DFT results

| compound | system | method | remark | electronic energy of the third transition state relative to the separated reactants (Si-N breaks) [kJ/mol] |
|---|---|---|---|---|
| Si–N bond cleavage by aqueous H2F3⁻ in the silicon nitride cluster model Si(OH)F2-NHSiH3 | extra explicit waters: 3, etchant: 1 M, mechanism: associative | ωB97M-V/SMD//B3LYP-D4 | this method missed its lab check; no saddle was found, so a constrained structure stands in for it | -64.0 |